First-principles data

The (010) surface of C54 TiGe2 (space group Fddd) (10.7 Å film) was studied in rev-vdW-DF2, where its density of electronic states g(E) within roughly 0.2 eV on either side of the Fermi level equals 0.534 states/eV per atom. Within DFT-PBEsol, ZnMg2S3 (space group I-4m2, No. 119) is found to have a mean clamped-ion dielectric constant of 4.696, a zero-frequency electronic refractive index (directional average) of 2.167 and an optical birefringence (extraordinary minus ordinary) of -0.034. Within WC, a P dopant on a S site (PS) (site 2 of 5) in ordered Mg0.2Zn0.8S (space group R3m, No. 160) (doped with 6.67% phosphorus) is found to have a net μ_spin per cell of 1 Bohr magnetons and a maximum site-projected spin moment of 0.590 Bohr magnetons. Within DFT (LDA), NiMnO2 (110) (space group P4/mmm, No. 123) (t_film = 4.4 Å) (remark: not the ground state; doubtful: it includes the strain energy of another functional's geometry) is found to have a γ_surf of 1.16 J m-2. Within DFT-PBE, the neutral Te self-interstitial (Te_i) in Sn3SeTe2 (space group P-3m1, No. 164) (24-atom supercell, referenced to the pure elements) (remark: doubtful: it includes the strain energy of another functional's geometry) is found to have an E_f of 3.84 eV. Al2CdSO3 (space group R-3m, No. 166) was studied in DFT-PBEsol, where its volume equals 12.3 Å3/atom. Within DFT-PBEsol, PtRu3 (space group Imm2, No. 44) is found to have a volume of 13.7 Å3/atom. Within DFT (LDA), the (001) surface of monoclinic ZrO2 (space group P21/c) (7.8 Å film) is found to have an E_vac − E_VBM of 7.47 eV.